First-principles data

half-Heusler MgCuSb, (110) face, MgCuSb termination above MgCuSb
functional: r²SCAN
tensile surface stress averaged over directions: 1.3 N/m

La4Pt2Bi (space group Cmcm), (001) face, half a layer of LaBi termination above La
functional: r²SCAN
work function: 3.06 eV

yttrium dialuminide (space group Fd-3m), (100) face, half a layer of Al termination above Y
functional: r²SCAN
surface energy: 1.51 J/m2

C4H7ClN2Na2O4S (space group Imma), N vacancy
functional: r²SCAN+rVV10 with HSE06 band edges
emission width at 300 K (electron capture at charge +1): 0.77 eV

rhombohedral KDyS2 (space group R-3m, #166), cobalt-on-dysprosium substitution
functional: r²SCAN+rVV10 with HSE06 band edges
remark: further charges may be stable
zero phonon line (electron capture at charge +1): 2.54 eV
relaxation energy (electron capture at charge +1): 0.36 eV
mean phonon energy (electron capture at charge +1): 28 meV
lower bound on the Huang Rhys factor (electron capture at charge +1): 12.8
classical barrier to nonradiative capture (electron capture at charge +1): 3.24 eV
emission peak if radiative (electron capture at charge +1): 2.17 eV

CaSn4Te5 (space group I4/mmm), (112) face, half a layer of CaTe termination above SnTe
functional: r²SCAN+rVV10
outer atoms move out from slab middle (Ca): -0.20 Å
outer atoms move out from slab middle (Te): 0.06 Å

Ba8Al10O5(BO3)12 (space group P-1), B(Al) defect, site 2i at 0.05 0.16 0.01, in the growth that favours it most
functional: r²SCAN with HSE06 band edges
remark: further charges may be stable
formation energy with Fermi level at valence band top (charge 0): 0.62 eV

MgCd7Te8 (space group F-43m), Li(Cd) defect, site 24g at 0.0 0.25 0.25, in the growth that favours it most
functional: r²SCAN+rVV10 with HSE06 band edges
formation energy with Fermi level in mid gap: 0.22 eV

SrMgSi (space group Pnma), P(Si) defect
functional: HSE06
transition level above valence band (+1/0): 0.35 eV
transition level below conduction band (+1/0): 0.00 eV

CuRu2O6 (space group P4_2/mnm), (001) face, RuO2 termination above CuO2
functional: r²SCAN
work function: 6.01 eV

Suzuki-type Na6CdCl8, Mg(Na) defect, in the growth that favours it most
functional: r²SCAN with HSE06 band edges
remark: further charges may be stable
formation energy with Fermi level at valence band top (charge +1): -2.94 eV
formation energy with Fermi level at valence band top (charge 0): 1.08 eV
formation energy with Fermi level at valence band top (charge -1): 6.71 eV

monoclinic hafnium dioxide, diffusion of the Y(Hf)-V(Hf) complex, net charge -5
functional: HSE06
remark: The guest and the vacancy have formal charges of one sign, so they may repel, and be kept together only by the definition; this method missed its lab check
migration barrier (along [0 0 1]): 2.66 eV

HgZnTe2 (space group P-4m2), V(Hg) defect
functional: HSE06
transition level above valence band (0/-2): 0.27 eV
transition level below conduction band (0/-2): 0.70 eV

CuIn (space group P6/mmm), (10-10) face, CuIn termination above In
functional: r²SCAN
work function: 4.42 eV

η-trimanganese dinitride (space group I4/mmm), Au as a dilute alloying solute
functional: r²SCAN
remark: it replaces Mn
heat of solution at saturation: 2.16 eV
change of volume: 5.3 Å³ per solute atom

Ag2BiO3 (space group Pnn2), H(i) defect, in equilibrium with the phases into which the crystal would decompose
functional: r²SCAN with HSE06 band edges
formation energy with Fermi level in mid gap: 0.60 eV

V3CP (space group Cmcm), Nb as a dilute alloying solute
functional: r²SCAN
remark: it replaces V; with a chemical potential of -0.32 eV for the replaced atom
heat of solution from its element: -0.08 eV

LuWO4 (space group P2/c), (001) face, half a layer of O termination above half a layer of O and O
functional: r²SCAN+U
surface energy: 1.23 J/m2

PbUO2(SeO3)2 (space group Pmc2_1), substitutional vanadium on the uranium site
functional: r²SCAN with HSE06 band edges
remark: further charges may be stable
unpaired electrons (charge +3): 0.00
unpaired electrons (charge 0): 1
unpaired electrons (charge -1): 0.00

RbCd(CO3)F (space group P-6m2), (10-10) surface, ending in Rb over 2 O, from the bulk band edges
functional: r²SCAN
electron affinity: 1.41 eV

aluminium thiophosphate (space group P-42c), H(i) defect, in the growth that favours it most
functional: r²SCAN+rVV10 with HSE06 band edges
remark: further charges may be stable
formation energy with Fermi level in mid gap: 1.93 eV

YBO2Se (space group Cmc2_1), V(O) defect, site 4a at 0 0.03 0.08
functional: r²SCAN with HSE06 band edges
unpaired electrons (charge 0): 0.00
unpaired electrons (charge -1): 1

Zr5Sb3 (space group Pnma), (100) face, 2 Zr termination above Sb and, on the other side, 2 Sb termination above Zr
functional: r²SCAN
mean surface energy: 1.30 J/m²
mean tensile surface stress averaged over directions: 1.8 N/m

brownmillerite C2A, Ca(Al) defect, site 4a at 0 0 0.49
functional: HSE06
remark: further charges may be stable
zero phonon line (electron capture at charge 0): 4.74 eV
relaxation energy (electron capture at charge 0): 1.64 eV
mean phonon energy (electron capture at charge 0): 67 meV
lower bound on the Huang Rhys factor (electron capture at charge 0): 24.4
classical barrier to nonradiative capture (electron capture at charge 0): 1.46 eV
emission peak if radiative (electron capture at charge 0): 3.10 eV

antipolar orthorhombic zirconium oxide, H(i) defect
functional: HSE06
transition level above valence band (+1/-1): 4.22 eV
transition level below conduction band (+1/-1): 1.16 eV

BaMn2F6 (space group P-31m), (10-11) face, F termination above F and Mn, from the bulk band edges
functional: HSE06
electron affinity: 1.78 eV

Ca4Nb2O9 (space group P2_1/c), Ca(Nb) defect, site 4e at 0.33 0.51 0.16
functional: r²SCAN with HSE06 band edges
transition level above valence band (+3/+2): 1.36 eV
transition level below conduction band (+3/+2): 3.59 eV
transition level above valence band (-1/-3): 2.15 eV
transition level below conduction band (-1/-3): 2.80 eV

AgAlTeSe (space group Cc), (110) surface, ending in Ag over Te and, on the other side, ending in Te over Al
functional: r²SCAN+rVV10
mean surface energy: 0.47 J/m²
mean tensile surface stress averaged over directions: 0.4 N/m

Na4MgTeO6 (space group C2), H(i) defect
functional: r²SCAN with HSE06 band edges
unpaired electrons (charge +1): 0.00
unpaired electrons (charge 0): 1
unpaired electrons (charge -1): 0.00

Sr2YSbO6 (space group R-3), (11-20) face, O termination above O and O
functional: r²SCAN
outer atoms move out from slab middle (O): -0.40 Å

Zr3Pd4Bi2Sb2 (space group I-42m), (101) face, Pd termination above ZrSb, from the bulk band edges
functional: r²SCAN
electron affinity: 3.69 eV

wurtzite beryllium telluride (space group P6_3mc), Ga(Be) defect, in the growth that favours it most
functional: r²SCAN with HSE06 band edges
formation energy with Fermi level at valence band top (charge +1): -0.31 eV
formation energy with Fermi level at valence band top (charge 0): 1.63 eV
formation energy with Fermi level at valence band top (charge -1): 3.56 eV